Calculated properties

Calculations on In6PAs5 [P3m1] (biaxially strained by +2.4% in the (0001) plane, cell otherwise fixed) with GFN1-xTB (tight binding) yield an energy relative to the unstrained cell of 11.67 meV/atom and a mean in-plane stress, positive in tension of 2.658 GPa.

Calculations on Hg6ZnSeTe6 [R3m] (+2% [0001] uniaxial strain, lateral dimensions fixed) with PBEsol yield an energy relative to the unstrained cell of 2.929 meV/atom and a uniaxial stress, positive in tension of 1.446 GPa.

Calculations on ordered Sc0.5In0.5N [C2/m] (applied [001]–[010] shear of +2.25%) with SevenNet-0 (machine-learned potential) yield an energy relative to the unstrained cell of 1.698 meV/atom and a shear stress of 1.973 GPa.

With PBE, we obtain for Ru2Ir2Cu3Al7 [P4mm] ((100) in-plane biaxial strain of +1.2%) (remark: doubtful) an energy relative to the unstrained cell of 3.100 meV/atom.

With PET-MAD-S 1.6 (machine-learned potential), we obtain for a free-standing 2D crystal of In2GaAlSe6 (in-plane strain: +3%, biaxial) an energy relative to the unstrained cell of 8.773 meV/atom and a mean in-plane stress, positive in tension of 0.977 N/m.

With PBEsol, we obtain for In5As3Sb2 [I-4m2] (-2.4% biaxial strain in the (001) plane, other dimensions held) an energy relative to the unstrained cell of 13.03 meV/atom and a mean in-plane stress, positive in tension of -2.974 GPa.

With LDA, we obtain for Sn4SSeTe2 [Pm] ((001) in-plane biaxial strain of +1.6%) an energy relative to the unstrained cell of 2.338 meV/atom and a mean in-plane stress, positive in tension of 0.904 GPa.

Calculations on Bi2SSeTe [R3m] ((0001) in-plane biaxial strain of -1%) with PBE+D3(BJ) yield an energy relative to the unstrained cell of 1.523 meV/atom and a mean in-plane stress, positive in tension of -0.842 GPa.

With LDA, we obtain for a free-standing 2D crystal of Ti2Sn2S7Se (uniaxially strained by +3.2% along a shortest lattice vector) (remark: doubtful) an energy relative to the unstrained cell of 6.473 meV/atom.

Calculations on Pt3PdSi4 [Pm] (biaxially strained by -2.4% in the (001) plane, cell otherwise fixed) with PBE (remark: doubtful) yield an energy relative to the unstrained cell of 21.89 meV/atom.

Calculations on ordered PdGe0.5Si0.5 [Pmn2_1] (biaxially strained by -3% in the (010) plane, cell otherwise fixed) with PET-OMAD-S (machine-learned potential) yield an energy relative to the unstrained cell of 29.84 meV/atom and a mean in-plane stress, positive in tension of -11.43 GPa.

With PET-OMat-S (machine-learned potential), we obtain for MnP-type CrP [Pnma] (+1.5% biaxial strain in the (001) plane) an energy relative to the unstrained cell of 5.488 meV/atom and a mean in-plane stress, positive in tension of 4.595 GPa.

Calculations on a sheet of TaSe2 (+3% uniaxial strain along a shortest lattice vector, other dimensions held) with PET-MAD-S 1.6 (machine-learned potential) yield an energy relative to the unstrained cell of 7.001 meV/atom and a uniaxial stress, positive in tension of 2.159 N/m.

With LDA, we obtain for rock-salt LiCl [Fm-3m] (-2% biaxial strain in the (110) plane) an energy relative to the unstrained cell of 3.472 meV/atom and a mean in-plane stress, positive in tension of -1.877 GPa.

With MACE-MPA-0 (machine-learned potential), we obtain for BaCaTi2O6 [P4mm] ((001) in-plane biaxial strain of +1.5%) an energy relative to the unstrained cell of 2.809 meV/atom and a mean in-plane stress, positive in tension of 2.743 GPa.

With PBE, we obtain for a free-standing 2D crystal of ScGe2SbSe5 (in-plane strain: +3%, biaxial) an energy relative to the unstrained cell of 13.30 meV/atom and a mean in-plane stress, positive in tension of 4.407 N/m.